bare Ru(0001), reaction [I]* + Hf(NMe2)4 → NMe2* + [I]Hf(NMe2)3 (Hf(NMe2)4 = tetrakis(dimethylamido)hafnium) at a full inhibitor layer of iodoethane (bound by EtI → C2H4* + I* + ½ H2; 2.5 per nm²), 1.57 nm² cell; optB88-vdW//r2SCAN+rVV10 (remark: not checked against measurements); ΔE, separated reactants → adsorbed products: 0.17 eV; overall reaction energy, separated reactants to separated products: 1.36 eV
dissociation of adsorbed NCCN into 2 adsorbed CN on Ir(111); optB88-vdW//rev-vdW-DF2 (remark: not checked against measurements); reaction energy relative to isolated adsorbed species, without coadsorbate interactions: -0.45 eV
clean Mo(110) surface, reaction PhPO3H2 → C6H6O3P* + H* (by C-H scission; PhPO3H2 = phenylphosphonic acid), surface cell area 1.12 nm²; rev-vdW-DF2//r2SCAN+rVV10 (remark: not checked against measurements); ΔE, separated reactants → adsorbed products: -3.90 eV
Co(CH2CHCH2)(CO)(ads) → Co(CH2CHCH2)(ads) + CO(ads) on mixed-terminated (Al/Co) CoAl(110); rev-vdW-DF2 (remark: this method puts whole depositions too far uphill; the program warned about an electronic state); reaction energy relative to isolated adsorbed species, without coadsorbate interactions: -0.24 eV
the reaction cyclo[CH(SiH2)CHCHCHCH]* → cyclo[CH(SiH)CHCHCHCH]* + H* on Ru/Si-terminated CsCl-type RuSi(110); optB88-vdW//rev-vdW-DF2 (remark: not checked against measurements); reaction energy relative to isolated adsorbed species, without coadsorbate interactions: 0.19 eV
hydrogenated amorphous silicon carbonitride (SiCN:H) with 39% H (modelled as Si36N22C28H54), reaction Si-H + H2 → Si-H + H2 of one molecule with one Si-H bond, at one 1.49 Å bond picked as typical, with the attacked Si bonded to 1 H, 1 N and 2 C, and the leaving H to 1 Si; PBE0-D3(BJ) on r2SCAN+rVV10 geometries (remark: the same calculation in r2SCAN+rVV10 missed its lab check on reaction energies; the glass is a bond-switching model; an exchange, so it measures only a rearrangement of the glass); overall reaction energy from the separated molecule and glass to the reacted glass and gaseous by-product (negative if exothermic): 0.00 eV
reaction acac* → CH3C(O)CC(CH3)O* + H* on Al-terminated RuAl(100), acac: acetylacetonate; r2SCAN+rVV10//rev-vdW-DF2 (remark: not checked against measurements); reaction energy relative to isolated adsorbed species, without coadsorbate interactions: 0.02 eV
reaction Ti(CH3CH(CH3)OH)N* → TiN* + CH3CH(CH3)OH* on N/Ti-terminated TiN(100); r2SCAN+rVV10//rev-vdW-DF2 (remark: this method puts whole depositions too far uphill); reaction energy relative to isolated adsorbed species, without coadsorbate interactions: 0.47 eV
bond scission of adsorbed SiCl2N(CH3)2 that gives N(CH3)2* and SiCl2* on the Si-terminated (110) surface of Mo3Si; RPBE//rev-vdW-DF2 (remark: not checked against measurements); reaction energy relative to isolated adsorbed species, without coadsorbate interactions: 0.29 eV
densified amorphous SiO2 network, reaction Si-O + H2O → Si-OH + H-O of one molecule with one Si-O bond, a single typical 1.63 Å bond between the attacked Si (bound to 4 O) and the leaving O (bound to 2 Si, bond angle 131°); PBE0-D3(BJ) on r2SCAN+rVV10 geometries (remark: the same calculation in r2SCAN+rVV10 missed its lab check on reaction energies; the glass is a bond-switching model; the attacked bond doesn't fully break); energy of reaction from the separated gas molecule and glass, negative when energetically favored: 0.80 eV
CH3CHCH* decomposition to CH3CCH* + H* on the Si termination of C49-TiSi2(021) in the a < c < b cell setting; RPBE//rev-vdW-DF2 (remark: not checked against measurements); reaction energy relative to isolated adsorbed species, without coadsorbate interactions: 0.38 eV
carbon-doped oxide (SiCOH) with one CH3 for every three Si (amorphous Si30C10O55H30 model), reaction Si-CH3 + H2 → Si-H + CH4 of one molecule with one Si-CH3 bond, 1.84 Å bond selected for a low-energy activated complex, first shell of 3 O and 1 C for the attacked Si, 3 H and 1 Si for the leaving C, Si–C–neighbor angles 109°, 110°, 115°; rev-vdW-DF2 on r2SCAN+rVV10 geometries (remark: the same calculation in r2SCAN+rVV10 missed its lab check on reaction energies; the glass is a bond-switching model); overall reaction energy from the separated molecule and glass to the reacted glass and gaseous by-product (negative if exothermic): -0.10 eV
Si0.5Ge0.5(100)-(2×1), with one F on each dimer atom, etch step (*Si)2GeF2 → the surface without it + GeF2(g) (GeF2 leaving; once the site has reacted with 1 F2), at a site where one Ge atom starts bonded to F at 1.72, F at 1.77, Si at 2.39, Si at 2.40 Å, 1.22 nm² cell; r2SCAN+rVV10 (remark: not checked against measurements; one random arrangement of the alloy); reaction energy excluding product desorption: 1.65 eV
H/Si(100)-(2×1) at one H per dimer atom, reaction Si-H* + Ru(C6H6)(chd) → Si-Ru(chd)(C6H6·H)* (Ru(C6H6)(chd) = (benzene)(1,3-cyclohexadiene)ruthenium), surface cell area 1.18 nm²; HSE06-D3(BJ)//r2SCAN+rVV10 (remark: not checked against measurements); ΔE, separated reactants → adsorbed products: -0.80 eV
reaction HCl* → Cl* + H* on Co/Si-terminated CoSi(100) precovered with 8.5 Cl per nm², supercell area of 1.17 nm²; rev-vdW-DF2 (remark: not checked against measurements; the surface itself rearranges; the layer rearranges into a higher form than its reference, and a lower one may exist); reaction energy relative to isolated adsorbed species, without coadsorbate interactions: 0.37 eV
CHCHCHCCHO* + O* -> CHCHCHCCO* + OH* on Cu (111); rev-vdW-DF2 (remark: not checked against measurements); reaction energy relative to isolated adsorbed species, without coadsorbate interactions: -0.12 eV
Al(CH3)Cl(ads) → AlCl(ads) + CH3(ads) on mixed-terminated (Al/Ni) NiAl(110); r2SCAN+rVV10//rev-vdW-DF2 (remark: this method puts whole depositions too far uphill); reaction energy relative to isolated adsorbed species, without coadsorbate interactions: 0.43 eV
decomposition PtCl2(CO)* → PtCl(CO)* + Cl* over Si-terminated PtSi(011), indexed with b < a < c; r2SCAN+rVV10//rev-vdW-DF2 (remark: this method puts whole depositions too far uphill); reaction energy relative to isolated adsorbed species, without coadsorbate interactions: -1.40 eV
Mo(NH)I2(a) + H(a) → Mo(NH)I(a) + HI(a) step on a β-Mo2N(001) slab with both Mo and N in the terminating layer; rev-vdW-DF2 (remark: this method puts whole depositions too far uphill; the program warned about an electronic state); reaction energy relative to isolated adsorbed species, without coadsorbate interactions: 1.77 eV
the reaction TiCpCl3* + AlCl2* → TiCpCl2* + AlCl3* on Al-terminated γ-TiAl(110); r2SCAN+rVV10//rev-vdW-DF2 (remark: this method puts whole depositions too far uphill; the energy of spin polarization is rev-vdW-DF2's; the slab's lower magnetic state isn't used); reaction energy relative to isolated adsorbed species, without coadsorbate interactions: -1.12 eV
reaction Ta((CH3)3CN)(N(CH3)2)3(NH2)* → Ta((CH3)3CN)(N(CH3)2)3(NH)* + H* on N-terminated ε-TaN(10-11); RPBE//rev-vdW-DF2 (remark: this method puts whole depositions too far uphill); reaction energy relative to isolated adsorbed species, without coadsorbate interactions: -1.12 eV
a-Ta2O5 (4.7 OH/nm²), reaction MoOF4 → MoOF3* + F*, surface cell area 1.27 nm²; rev-vdW-DF2//r2SCAN+rVV10 (remark: not checked against measurements; one patch of a glass that a learned potential made; the slab has a lower form); ΔE, separated reactants → adsorbed products: -0.96 eV
CH3(ads) → CH2(ads) + H(ads) on Si-terminated TaSi2(10-12); rev-vdW-DF2 (remark: not checked against measurements; the surface itself rearranges); reaction energy relative to isolated adsorbed species, without coadsorbate interactions: 0.15 eV
bond cleavage in adsorbed SiHCl2 yielding SiCl2* + H* on the Mo/Si termination of tetragonal MoSi2(110); r2SCAN+rVV10//rev-vdW-DF2 (remark: not checked against measurements); reaction energy relative to isolated adsorbed species, without coadsorbate interactions: 0.18 eV